First-principles data

1. Co, (0001) film, about 10 Å thick, with Rh for the outermost Co: DFT (LDA) net magnetic moment 1.07 μB per atom
2. Co₄CuNi₈ (C2/m), (100) surface, 7.7 Å film: DFT (r2SCAN) net magnetic moment 1.07 μB per atom
3. LaNi9In2 (P4/mbm): hybrid DFT (HSE06) net magnetic moment 0.52 μB per atom
4. IrMnNbRu (F4̄3m), (110) surface, 6.5 Å film: DFT-PBEsol net magnetic moment 0.95 μB per atom
5. CoNi₃Pt₂ (Cm), (010) surface, 7.9 Å film: hybrid DFT (HSE06) net magnetic moment 0.96 μB per atom
6. HfMoO₄ (I4₁/amd), (110) surface, 7.0 Å film: DFT-PBEsol (remark: doubtful: two programs disagree under PBEsol) net magnetic moment 0.33 μB per atom
7. elpasolite CrF₆K₂Na, (110) surface, 11.7 Å film: HISS net magnetic moment 0.30 μB per atom
8. CrTa₄ (I4/m), (100) surface, 3.6 Å film: DFT (r2SCAN) net magnetic moment 0.71 μB per atom
9. C₄FeSc₃ (Immm), (100) surface, 5.0 Å film: HISS net magnetic moment 0.46 μB per atom
10. MnFe2Co3Ni4 (Pmm2): DFT (r2SCAN) net magnetic moment 1.80 μB per atom
11. AlAsC₂Mn₄ (P6̄m2), (112̄0) surface, 4.4 Å film: hybrid DFT (HSE06) net magnetic moment 1.49 μB per atom
12. FeRu₂Ta (Fm3̄m): PBEsol+SOC net magnetic moment 1.14 μB per atom
13. FeMo₂Ta₃ (P4/mmm), (101) surface, 9.0 Å film: hybrid DFT (HSE06) net magnetic moment 0.32 μB per atom
14. Bi₂FeO₆Sn (P2₁/c), (010) surface, 6.0 Å film: r2SCAN+rVV10 net magnetic moment 0.40 μB per atom
15. BFe₂ (I4/mcm), (100) surface, 5.0 Å film: hybrid DFT (HSE06) net magnetic moment 1.73 μB per atom
16. Co₇Ti₆ (R3̄m), (101̄1) surface, 12.1 Å film: DFT (r2SCAN) (remark: doubtful) net magnetic moment 0.35 μB per atom
17. CoCu₂O₅Si (C2/m): MS-PBEl net magnetic moment 0.33 μB per atom
18. CaLa2Ir, (11-20) film, about 8 Å thick (on the ordered crystal's own axes), with Y for the outermost Ca: DFT (r2SCAN) net magnetic moment 0.13 μB per atom
19. Co2IrNi3GeSi5 (Pmm2): SCAN+rVV10 net magnetic moment 0.09 μB per atom
20. CoGaPtSc (F4̄3m): DFT-PBEsol net magnetic moment 0.25 μB per atom
21. Ni₄Pd₂Pt (R3m): DFT-PBEsol net magnetic moment 0.54 μB per atom
22. Cs₂MnO₄Rb (Imm2), (100) surface, 9.4 Å film: DFT (r2SCAN) net magnetic moment 0.25 μB per atom
23. Cs4RhO4 (I4/m): WC (remark: not the ground state) net magnetic moment 0.33 μB per atom
24. AsCuF₅ (C2/c), sheet, 1 layer: r2SCAN+D4 (remark: not the ground state) net magnetic moment 0.14 μB per atom